DFT results

MACE-MPA-0 (machine-learned potential) run on Cr3Fe3Bi2 (space group P-6m2) finished: G_VRH = 19.19 GPa, E_Hill = 49.34 GPa, stiffness matrix element C11 = 43.45 GPa, stiffness matrix element C12 = 26.35 GPa, stiffness matrix element C13 = 28.49 GPa, stiffness matrix element C33 = 127.4 GPa
PBE run on AuIn3 (space group P4/mmm) finished: stiffness matrix element C13 = 31.52 GPa, stiffness matrix element C33 = 45.29 GPa, stiffness matrix element C44 = 5.96 GPa, ħω_p (directional average) = 8.064 eV, ωp (basal plane) = 8.301 eV, bare c-axis plasma frequency ωp,c = 7.569 eV